Relaxed structures from a DFT study of the aqueous cleavage of the Si-O bond of Si(OH)3-OB(OH)2 (a cluster model of borosilicate glass) by water (helped by NH3); 3 further explicit waters

They can include metastable forms and fragments. Learned potentials proposed many of the starting structures.

The reactants' complex (1 B, 16 H, 1 N, 10 O and 1 Si atoms, singlet), relaxed in B3LYP-D4 in a continuum of water:
29
pbc="F F F"
O -2.32 -0.657 -2.471
B -3.119 -0.43 -1.381
O -4.485 -0.368 -1.509
O -2.599 -0.252 -0.117
Si -0.996 -0.286 0.336
O -0.088 -0.457 -0.967
O -0.678 1.09 1.194
O -0.904 -1.52 1.417
O 1.518 0.903 2.863
N 2.211 -1.734 -0.56
O -0.297 3.288 -0.329
O 1.722 -1.741 2.266
O 0.832 1.687 -2.21
H -1.372 -0.653 -2.173
H -4.784 -0.495 -2.421
H 0.157 2.824 -1.08
H -0.55 1.929 0.675
H -0.011 -1.709 1.789
H 1.251 1.112 3.772
H 1.765 -0.811 2.609
H 3.017 -1.184 -0.871
H 1.292 -1.224 -0.801
H 2.241 -2.654 -1.009
H 0.703 1.032 2.32
H 0.366 3.892 0.039
H 2.243 -1.848 0.473
H 2.011 -2.316 2.99
H 0.395 1.724 -3.074
H 0.479 0.856 -1.77

The products' complex (1 B, 16 H, 1 N, 10 O and 1 Si atoms, singlet), relaxed in B3LYP-D4 in a continuum of water:
29
pbc="F F F"
O 1.602 3.19 -2.01
B 1.389 2.054 -1.257
O 1.984 0.875 -1.658
O 0.585 2.179 -0.166
Si 0.242 -1.451 0.516
O -0.284 -2.337 -0.774
O 1.853 -1.067 0.25
O -0.499 -0.05 0.691
O 0.104 -2.5 1.765
N -2.129 0.541 -1.358
O -0.063 -0.635 -2.995
O -0.004 -1.35 4.226
O -1.181 0.822 3.086
H 2.225 3.044 -2.738
H 1.98 0.164 -0.97
H -1.563 0.212 -2.162
H 2.472 -1.798 0.099
H 0.253 1.312 0.219
H -0.211 -1.881 -1.641
H 0.084 -2.126 2.684
H -1.57 0.321 -0.472
H -3.032 0.057 -1.348
H -2.289 1.55 -1.438
H 0.043 -0.893 -3.923
H 0.724 -0.096 -2.772
H -0.628 -1.792 4.821
H -0.462 -0.517 3.938
H -0.928 0.524 2.16
H -0.696 1.649 3.228

An intermediate (1 B, 16 H, 1 N, 10 O and 1 Si atoms, singlet), relaxed in B3LYP-D4 in a continuum of water:
29
pbc="F F F"
O 2.117 2.165 -2.614
B 2.38 1.447 -1.459
O 3.69 1.288 -1.066
O 1.32 0.94 -0.777
Si 1.091 -0.147 0.655
O 0.547 -1.374 -0.356
O 2.737 0.018 1.024
O 0.007 0.982 1.305
O 0.808 -1.23 2.015
N -2.733 -0.497 -1.1
O -1.475 -2.623 2.164
O -1.031 1.498 -2.042
O -2.528 -0.103 1.658
H 2.923 2.5 -3.034
H 3.678 0.777 -0.222
H -2.734 -0.371 -0.054
H 3.041 -0.558 1.74
H -0.056 1.795 0.782
H 0.573 -1.125 -1.29
H 0.88 -0.792 2.874
H -2.109 0.233 -1.528
H -3.685 -0.402 -1.466
H -2.378 -1.431 -1.33
H -0.589 -2.163 2.116
H -1.525 -2.983 3.062
H -0.846 1.502 -2.993
H -0.155 1.322 -1.611
H -1.652 0.349 1.61
H -2.296 -1.019 1.937
